{"formula": "CdYb2S4 thiospinel", "xc": "optB86b-vdW", "remark": "in its own antiferromagnetic order", "magnetization M [μB/atom]": 0.0}
{"formula": "gamma-AlTi", "sg": "P4/mmm, no. 123", "xc": "revPBE", "magnetization M [μB/atom]": 0.0}
{"formula": "orthorhombic InGdBa2Se5", "sg": "Cmc2_1, no. 36", "xc": "PBE0", "remark": "in its own antiferromagnetic order", "magnetization M [μB/atom]": 0.0}
{"formula": "Heusler SnNiCu2", "xc": "r2SCAN+D3", "magnetization M [μB/atom]": 0.0}